Computed values

crystal & symmetry & functional & result \\
\hline
Hf$_{2}$Te & C2/m & r2SCAN+rVV10 & E$_{surf}$ for the lowest-energy termination of the most easily formed face 0.73 J m⁻²; work function Φ for the most stable facet and termination 3.94 eV \\
BaSrZrNbO6 & F-43m & DFT-r2SCAN & E$_{surf}$ for the lowest-energy termination of the most easily formed face 0.53 J m⁻²; work function Φ for the most stable facet and termination 1.01 eV \\
PdY$_{3}$Ge$_{3}$ & Imm2 & DFT-r2SCAN & E$_{surf}$ for the lowest-energy termination of the most easily formed face 0.97 J m⁻²; work function Φ for the most stable facet and termination 3.82 eV \\
Y$_{8}$CN$_{3}$ & R$\bar{3}$m & r2SCAN+rVV10 & E$_{surf}$ for the lowest-energy termination of the most easily formed face 1.09 J m⁻²; work function Φ for the most stable facet and termination 3.91 eV \\
Zr2CN & R-3m & DFT-r2SCAN & E$_{surf}$ for the lowest-energy termination of the most easily formed face 1.63 J m⁻²; work function Φ for the most stable facet and termination 2.75 eV \\
HfYN$_{2}$ & R$\bar{3}$m & DFT-r2SCAN & E$_{surf}$ for the lowest-energy termination of the most easily formed face 1.43 J m⁻²; work function Φ for the most stable facet and termination 1.64 eV \\
Ta5VC6 & C2/m & r2SCAN+rVV10 & E$_{surf}$ for the lowest-energy termination of the most easily formed face 2.03 J m⁻²; work function Φ for the most stable facet and termination 3.72 eV \\
laitakarite (Bi$_{4}$Se$_{3}$) & - & r2SCAN+D4 & E$_{surf}$ for the lowest-energy termination of the most easily formed face 0.14 J m⁻²; work function Φ for the most stable facet and termination 5.04 eV \\
BiZnPd$_{6}$ & P4/mmm & DFT-r2SCAN & E$_{surf}$ for the lowest-energy termination of the most easily formed face 0.89 J m⁻²; work function Φ for the most stable facet and termination 4.52 eV \\
Sc2BiTe & P63/mmc & DFT-r2SCAN & E$_{surf}$ for the lowest-energy termination of the most easily formed face 0.63 J m⁻² \\
BiSc$_{2}$Se & R$\bar{3}$m & DFT-r2SCAN & E$_{surf}$ for the lowest-energy termination of the most easily formed face 0.45 J m⁻²; work function Φ for the most stable facet and termination 3.54 eV \\
Ta4C3 & R3m & DFT-r2SCAN & E$_{surf}$ for the lowest-energy termination of the most easily formed face 3.47 J m⁻² \\